When randomly placed interstitial N atoms in cubic IrAl (Pm-3m, cubic) (11.8 defects/100 lattice sites, MLIP-chosen starting site) is calculated with PBEsol (remark: the interstitials may not be on their most stable site; many interstitials left their starting site), the root-mean-square displacement of the atoms from their lattice sites is 0.26 Å, the largest principal strain against the perfect crystal at equal volume (in any cell, uncertain by up to 2 points) is 2.3 %, the mean number of Al neighbors of an interstitial is 2.5 and the mean number of Ir neighbors of an interstitial is 2.2.